Calculated properties

N12 predicts that RbKTe5 (space group Cm) has a B0 of 14 GPa.
SevenNet-l3i5 (machine-learned potential) predicts that Pd₂Ag₃ (space group No. 166) has a B0 of 119 GPa.
r2SCAN meta-GGA gives SnSi4C5 (space group P3m1) a B0 of 202 GPa.
MACE-MPA-0 (machine-learned potential) gives PuFe₃B₂ (space group No. 191) a B0 of 229 GPa.